{"formula": "Al2B4N5As", "sg": "R3, rhombohedral", "case": "zinc atom occupying an aluminum lattice site (Zn_Al) (site 2 of 2), 1 in 8", "xc": "r2SCAN meta-GGA", "substitution energy E_sub [eV]": 3.47}